{"formula": "α-cristobalite SiO2(101) with 4.9 single silanols per nm²", "case": "band of the O-H stretch of hydrogen-bonded OH bonded to Si (one mode per cell) at the reacting site after the step O-MoOCl3* + H2O → O-MoOCl2(OH)* + HCl (earlier: MoOCl4 binds at O-H and loses Cl as HCl), 1.6 nm² cell", "xc": "PBEsol", "remark": "such values missed their lab check in r2SCAN+rVV10; the product may have lower forms", "ν̃_harm [1/cm]": 3257}